Simulation summary

H abstraction from CH3C(CH2)CH2* by the Mo(111) surface to give tmm* + H*, tmm: trimethylenemethane | harmonic transition-state theory on optB88-vdW//rev-vdW-DF2 (remark: the same calculation in rev-vdW-DF2 missed its lab check on barriers) | log10 of the rate constant of the forward reaction in s⁻¹ at 200 °C: 9.3 | log10 of the rate constant of the forward reaction in s⁻¹ at 300 °C: 9.8 | log10 of the rate constant of the forward reaction in s⁻¹ at 400 °C: 10.2 | log₁₀(k_−1/s⁻¹), reverse step, per site with θ = 1 for each reacting adsorbate, T = 300 °C: 5.1
CHNH2* dissociation to CNH2* + H* at the (10-15) surface of ruthenium | harmonic transition-state theory on RPBE//rev-vdW-DF2 | log10 of the rate constant of the forward reaction in s⁻¹ at 200 °C: 9.1 | log10 of the rate constant of the forward reaction in s⁻¹ at 300 °C: 9.7 | log10 of the rate constant of the forward reaction in s⁻¹ at 400 °C: 10.2 | log₁₀(k_−1/s⁻¹), reverse step, per site with θ = 1 for each reacting adsorbate, T = 300 °C: 5.4